Computed values

ZnAlSbTe (R3m), (11-20) surface
functional: the study of adsorption in HSE06 (starting from r²SCAN+rVV10's structures)
E_ads(H) from HSE06: 0.43 eV

rhombohedral Sn18PtZr30Si5 (R-3m, No. 166)
functional: r2SCAN
E_f: -0.77 eV/atom

tetragonal BeMgSe2 (I-42d, No. 122), neutral missing magnesium atom (v(Mg)), in the magnesium-rich limit
functional: r²SCAN+rVV10
formation energy: 5.30 eV

Ba2V2O5 (P4/mmm), (101) surface
functional: r2SCAN
surface formation energy: 0.86 J/m^2

monoclinic AlRb6Sb3 (P21/m, No. 11)
functional: r²SCAN+rVV10
net spin moment: 0.00 μB/atom

tetragonal Ir16Hf15La8Sr (P-4m2, No. 115)
functional: PBEsol
theoretical density: 13.03 g cm⁻³
decomposition energy ΔEd (compound minus competing phases): 54 meV atom⁻¹
DOS(EF): 0.81 per eV per atom

hexagonal Al3Zr7C9 (P63/mmc, No. 194), without spin polarization
functional: r2SCAN
theoretical density: 5.75 g cm⁻³
E_coh: 7.09 eV/atom
DOS(EF): 0.153 per eV per atom

cubic PrB12 (Fm-3m, No. 225), (311) face
functional: r2SCAN
surface formation energy: 2.50 J/m^2

orthorhombic InHgAg6 (Amm2, No. 38), (100) face
functional: r2SCAN
surface formation energy: 0.75 J/m^2

MgIn2O4 (P4122), (001) surface, atoms: as cut, against: water
functional: band alignment in G0W0 (on r²SCAN's bands)
quasiparticle ionisation energy (IE) from G_0W_0: 7.10 eV
electron affinity from one-shot GW: 3.46 eV
CBM energy above the H⁺/H₂ redox level at pH 7 (G₀W₀): 0.56 eV
G0W0 driving force for oxygen evolution at pH 7: 1.85 eV
lesser of the hydrogen and oxygen evolution margins in neutral water from single-shot GW: 0.56 eV

Ag2P3O9 (P63/mcm)
functional: r2SCAN
E_f: -1.76 eV/atom

monoclinic BiCsSiS4 (P21/c, No. 14), (10-1) face
functional: r²SCAN+rVV10
surface formation energy: 0.30 J/m^2

rhombohedral CrGaO3 (R-3, No. 148), start: r²SCAN
functional: DFT (r²SCAN)
energy gap Eg of the r²SCAN calculation used as input to G₀W₀: 3.15 eV

orthorhombic NiLa2 (Pnma, No. 62)
functional: r2SCAN
volume per atom: 26.9 Å^3/atom

NdSb (Fm-3m), (100) surface
functional: r2SCAN
surface formation energy: 0.58 J/m^2

monoclinic Sc4SiTe3 (P2/c, No. 13), (10-1) face
functional: r2SCAN
NH3 adsorption energy ΔE_ads in the molecular state from r2SCAN: -1.08 eV

β-Mo3Gd2O12 (P-421m, No. 113), zinc interstitial (Zn(i))
functional: r2SCAN
interstitial zinc binding energy: -1.36 eV
voltage for inserting one zinc atom: -0.68 V
effective volume of one added zinc atom: -3.7 Å^3
Zn-induced change in net cell magnetic moment (one atom added): 0.00 μ_B

monoclinic Hf5Te (C2/m, No. 12), without spin polarization
functional: r2SCAN
volume per atom: 22.2 Å^3/atom

SrCu2SnSe4 (I-4)
functional: r2SCAN
theoretical density: 4.98 g cm⁻³
decomposition energy ΔEd (compound minus competing phases): 153 meV atom⁻¹
E_coh: 3.58 eV/atom

orthorhombic AlZr2Ge (Amm2, No. 38)
functional: r2SCAN
E_f: -0.77 eV/atom

Rb16K7TlRh8Cl48 (P-3m1)
functional: HSEsol
volume per atom: 32.3 Å^3/atom

tetragonal NbZrN2 (P4/mmm, No. 123)
functional: r²SCAN+rVV10
K0: 295 GPa

LiCuCl4 (P21/c)
functional: an optimally tuned hybrid with spin-orbit coupling
calculated energy band gap: 2.23 eV

monoclinic BeTi2Si2 (C2/m, No. 12)
functional: r2SCAN
E_f: -0.65 eV/atom